Within a dielectric-dependent hybrid + SOC, CaHfO3/LaGaO3 on SrTiO3(001) is found to have a valence-band edge of CaHfO3 above that of LaGaO3 of -0.255 eV, a computed energy gap of CaHfO3 of 6.712 eV and a computed energy gap of LaGaO3 of 5.777 eV.
Within a dielectric-dependent hybrid + SOC, the KTa0.25Nb0.75O3/PbHfO3 heterojunction, pseudomorphic on PbHfO3(001) is found to have a valence-band edge of KTa0.25Nb0.75O3 above that of PbHfO3 of -0.425 eV, a computed energy gap of KTa0.25Nb0.75O3 of 2.790 eV and a computed energy gap of PbHfO3 of 3.484 eV.
Within HSE06 + SOC, Al0.4375Ga0.5625N/GaN on Al0.4375Ga0.5625N(0001) (remark: this method failed a lab check: barrier for holes) is found to have a valence-band edge of Al0.4375Ga0.5625N above that of GaN of -0.397 eV.
Within HSE06 + SOC, the GaN/AlGaN (Al content 68.75%) heterojunction, pseudomorphic on GaN(0001) (remark: this method failed a lab check: barrier for holes) is found to have a valence-band edge of GaN above that of Al0.6875Ga0.3125N of 0.412 eV.
the HgMgS (Hg content 31.25%)/InAlP (In content 62.5%) heterojunction, pseudomorphic on Hg0.3125Mg0.6875S(110) was studied in HSE06 + SOC, where its valence-band edge of Hg0.3125Mg0.6875S above that of In0.625Al0.375P equals -1.033 eV, its computed energy gap of Hg0.3125Mg0.6875S equals 2.613 eV and its computed energy gap of In0.625Al0.375P equals 2.256 eV.
Within HSE06 + SOC, the ZnTe/InAsP (P content 56.25%) heterojunction, pseudomorphic on GaSb(110) is found to have a valence-band edge of ZnTe above that of InAs0.4375P0.5625 of 0.042 eV, a computed energy gap of ZnTe of 1.953 eV and a computed energy gap of InAs0.4375P0.5625 of 0.555 eV.
Within a dielectric-dependent hybrid + SOC, the β-Ga2O3/β-Al1.25In0.25Ga0.5O3 heterojunction, pseudomorphic on β-Al1.25In0.25Ga0.5O3(010) (remark: this method failed a lab check: barrier for holes) is found to have a valence-band edge of β-Ga2O3 above that of β-Al1.25In0.25Ga0.5O3 of 0.133 eV.
Within a dielectric-dependent hybrid + SOC, the LaScO3/BaZr0.75Hf0.25O3 heterojunction, pseudomorphic on BaSnO3(001) is found to have a valence-band edge of LaScO3 above that of BaZr0.75Hf0.25O3 of 0.373 eV, a computed energy gap of LaScO3 of 6.044 eV and a computed energy gap of BaZr0.75Hf0.25O3 of 5.356 eV.